Simulation summary

r2SCAN+SOC gives a Ti atom occupying a Nb lattice site in Ge2NbSb2V (space group P4mm, #99) (sublattice concentration 1/4) an energy of substitution of -0.29 eV.
r2SCAN+rVV10 gives a Cu atom occupying a Ni lattice site in Ir4Ni intermetallic (space group R-3m, #166) (sublattice concentration 1/7) an energy of substitution of 0.07 eV.
PBEsol predicts that an As atom occupying a Si lattice site in Ag3GeSi2Y3 (space group P31m, #157) (sublattice concentration 1/6) has an energy of substitution of -0.72 eV.
r2SCAN predicts that Te substituting for As in Sr2Cr3As2O2 (space group C2) (1 in 8) (remark: doubtful: it includes the strain energy of another functional's geometry) has an energy of substitution of 0.26 eV.
vdW-DF-cx predicts that a Mo atom occupying a Ti lattice site in TiRu2NiAl2 intermetallic (space group P4mm, #99) (sublattice concentration 1/4) (remark: doubtful: it includes the strain energy of another functional's geometry) has an energy of substitution of 1.93 eV.
LDA predicts that a Ga atom occupying an Al lattice site in Nb3Al2C (niobium aluminum carbide) (space group P4132, #213) (sublattice concentration 1/8) has an energy of substitution of -0.04 eV.
PET-MAD-S 1.6 (machine-learned potential) gives a Si atom occupying an In lattice site (site 1 of 2) in In4GaAl3Sb8 (indium gallium aluminum antimonide) (space group R3m, #160) (sublattice concentration 1/8) an energy of substitution of 1.01 eV.
PBEsol predicts that a Zn atom occupying a Ga lattice site (site 2 of 2) in As4Ga2In3Sb (space group R3m, #160) (sublattice concentration 1/8) (remark: doubtful) has an energy of substitution of 0.34 eV.
PET-MAD-S 1.6 (machine-learned potential) gives S substituting for At in Ca2SbAt (space group R-3m) (1 in 7) an energy of substitution of -0.07 eV.
PBEsol predicts that a Mn atom occupying a Co lattice site (site 1 of 2) in C14 Co2Ta (space group P63/mmc, #194) (sublattice concentration 1/24) has an energy of substitution of -0.20 eV.
MACE-MPA-0 (machine-learned potential) gives a Ga atom occupying a Si lattice site in B2Fe5Si (space group Fmmm, #69) (sublattice concentration 1/4) an energy of substitution of 1.04 eV.
HSE06 gives Pd substituting for Li in CsLi2BiBr6 (space group R-3) (1 in 6) (remark: doubtful: it includes the strain energy of another functional's geometry) an energy of substitution of 3.06 eV.
SCAN+rVV10 predicts that Au substituting for Ga in β-GaSe (space group P63/mmc) (1 in 16) (remark: doubtful: it includes the strain energy of another functional's geometry) has an energy of substitution of 1.88 eV.
PBEsol predicts that Na substituting for In in InGaZnO4 (space group R3m) (1 in 7) has an energy of substitution of 3.89 eV.
HSE06 predicts that a C atom occupying an O lattice site in zinc silicate phase II (sublattice concentration 1/16) has an energy of substitution of 7.78 eV.
r2SCAN+SOC predicts that an Ag atom occupying a Tl lattice site in CHf2Tl MAX phase (sublattice concentration 1/8) has an energy of substitution of 1.05 eV.
r2SCAN+rVV10 predicts that a Zn atom occupying a Cu lattice site in ScCu4In intermetallic (space group F-43m, #216) (sublattice concentration 1/16) has an energy of substitution of 0.17 eV.
HSE06 gives Bi substituting for Sb (site 3 of 4) in HgGa4Sb4Te (space group R3m) (1 in 16) (remark: doubtful: it includes the strain energy of another functional's geometry) an energy of substitution of 0.44 eV.
r2SCAN+rVV10 gives an Al atom occupying a Ge lattice site (site 6 of 8) in Ge4Si3 (space group Cm, #8) (sublattice concentration 1/24) (remark: doubtful) an energy of substitution of 0.37 eV.
SevenNet-0+D3(BJ) (machine-learned potential) predicts that an Al atom occupying a Sn lattice site (site 2 of 2) in Zr2Sn3S10 (zirconium tin sulfide) (space group P-3m1, #164) (sublattice concentration 1/9) has an energy of substitution of -1.00 eV.
optB86b-vdW gives a P atom occupying an As lattice site (site 5 of 7) in InGa6As7 (indium gallium arsenide) (space group Cm, #8) (sublattice concentration 1/21) (remark: doubtful: it includes the strain energy of another functional's geometry) an energy of substitution of -0.10 eV.
HSE06 predicts that an Ag atom occupying an Al lattice site (next to 8 Al and 4 Ti) in TiAl2 intermetallic (space group I41/amd, #141) (sublattice concentration 1/16) has an energy of substitution of 0.63 eV.
HSE06 gives an Al atom occupying a Ga lattice site in AgZnGa intermetallic (space group P3m1, #156) (sublattice concentration 1/9) an energy of substitution of -0.01 eV.
r2SCAN gives a Ge atom occupying a Zn lattice site in CZTS (space group I-4, #82) (sublattice concentration 1/4) an energy of substitution of 2.57 eV.